First-principles data

| compound | symmetry | functional | remark | result |
|---|---|---|---|---|
| Fe2Ni3Cu | P4/mmm | DFT-PBEsol | without LO-TO splitting | ω_max(Γ) 298 cm-1 |
| Mg2YPd3 | P4/mmm | DFT-HSE06 | - | min. optical phonon freq. at Γ (imag. as negative) 74.67 cm-1 |